| compound | symmetry | case | method | remark | result |
|---|---|---|---|---|---|
| monoclinic CdHgZn3S3Te2 | #8 | - | r2SCAN+SOC | doubtful: it includes the strain energy of another functional's geometry | heat of formation -0.64 eV atom⁻¹ |
| rhombohedral K2PbGeBr6 | #146 | external pressure of 3 GPa | HSE06 | - | lowest zone-centre optic mode frequency (negative when imaginary) 27.81 cm⁻¹ |